Simulation summary

1. indium gallium oxide (amorphous, 1 In per 2 Ga), Ga atom (bonded to 5 O; 3.26 Å from the defect) at interstitial H (charge -1; as a hydroxyl; nearest metals Ga at 2.5 Å, Ga at 2.6 Å, In at 2.9 Å, In at 3.1 Å and Ga at 3.3 Å): r2SCAN (remark: such values missed their lab check; a learned potential made the glass; it may ionize in a larger cell; metals trap two of the electrons, and in HSE06 such forms are almost never as stable as charge +1) nuclear quadrupole coupling constant C_Q of ⁷¹Ga -14.6 MHz, asymmetry parameter η of the electric field gradient tensor 0.78
2. Ga2O3 in the amorphous phase, Ga atom (bonded to 4 O at 1.84 to 1.89 Å) (the higher in coupling of 2 such), defect-free, quenched sample 7: HSE06 on r2SCAN geometries (remark: such values missed their lab check; a learned potential made the glass) nuclear quadrupole coupling constant C_Q of ⁷¹Ga 20.1 MHz
3. a-In–Ga–Zn–O with cation ratio In:Ga:Zn = 1:2:1, Ga atom (bonded to 5 O at 1.84 to 2.00 Å), defect-free, quenched sample 8: HSE06 on r2SCAN geometries (remark: such values missed their lab check; a learned potential made the glass) nuclear quadrupole coupling constant C_Q of ⁷¹Ga -8.9 MHz
4. amorphous In-Ga oxide (In:Ga = 2:1), Ga atom (bonded to 5 O; 3.71 Å from the defect) at interstitial H (charge -1; as H on metal; nearest metals In at 1.8 Å, In at 1.9 Å, In at 2.9 Å, In at 3.0 Å and Ga at 3.7 Å): r2SCAN (remark: such values missed their lab check; a learned potential made the glass; usually not the lowest form at this charge) nuclear quadrupole coupling constant C_Q of ⁷¹Ga 23.9 MHz, asymmetry parameter η of the electric field gradient tensor 0.85
5. gallium zinc oxide (amorphous, 2 Ga per 1 Zn), Ga atom (bonded to 4 O; 2.36 Å from the defect) at interstitial H (charge -1; as a hydroxyl; nearest metals Ga at 2.4 Å, Ga at 2.6 Å, Ga at 2.9 Å, Zn at 3.0 Å and Ga at 3.1 Å): r2SCAN (remark: such values missed their lab check; a learned potential made the glass; metals trap two of the electrons) nuclear quadrupole coupling constant C_Q of ⁷¹Ga 10.7 MHz, asymmetry parameter η of the electric field gradient tensor 0.62
6. gallium zinc oxide (amorphous, 1 Ga per 1 Zn), Ga atom (bonded to 4 O; 3.90 Å from the defect) at an O vacancy (charge +2; the missing O was bonded to 2 Ga and 1 Zn; nearest metals Zn at 1.6 Å, Ga at 2.2 Å, Ga at 2.6 Å, Zn at 3.2 Å and Ga at 3.3 Å): LAK on r2SCAN geometries (remark: such values missed their lab check; a learned potential made the glass; includes a lasting rearrangement of the glass; the sign means little, as η is near 1) nuclear quadrupole coupling constant C_Q of ⁷¹Ga -13.5 MHz
7. InGaZnO4 in a low-density amorphous state at 5.53 g/cm³, Ga atom (bonded to 4 O; 3.93 Å from the defect) at two interstitial H from a split H2 (charge 0; as one H on metal and a hydroxyl; the metals nearest to either H are Zn at 1.7 Å, Zn at 1.7 Å, Zn at 2.3 Å, Ga at 2.4 Å and Ga at 2.6 Å): HSE06 on r2SCAN geometries (remark: such values missed their lab check; a learned potential made the glass) nuclear quadrupole coupling constant C_Q of ⁷¹Ga 20.1 MHz
8. amorphous In-Ga oxide (In:Ga = 1:5), Ga atom (bonded to 5 O; 3.45 Å from the defect) at an O vacancy holding one H (charge -1; as H on metal; the missing O was bonded to 1 In and 2 Ga; nearest metals In at 1.8 Å, Ga at 2.0 Å, Ga at 2.2 Å, Ga at 3.3 Å and Ga at 3.5 Å): r2SCAN (remark: such values missed their lab check; a learned potential made the glass; metals trap two of the electrons, and in HSE06 such forms are almost never as stable as charge +1) nuclear quadrupole coupling constant C_Q of ⁷¹Ga 15.8 MHz, asymmetry parameter η of the electric field gradient tensor 0.51